Formula, System, Method, Remark, Ir vacancy migration energy along [-101] [eV], Ir vacancy migration energy along [1-21] [eV]
Ir self-diffusion along the coincidence interface of Ir(111) with Ti-terminated TiN(111), "surface cell ratio 16:13, misorientation 13.9°, ε1 = 0.8% and ε2 = 0.8% in TiN", RPBE, "the same calculation in r2SCAN missed its lab check; an idealized interface; metastable, as the host can rebuild around the defect", 2.16, 2.16